Simulation summary

Ga3AlSb4 (Amm2), +2.4% uniaxial strain along [001]
functional: HSEsol
volume per atom: 28.5 Å³/atom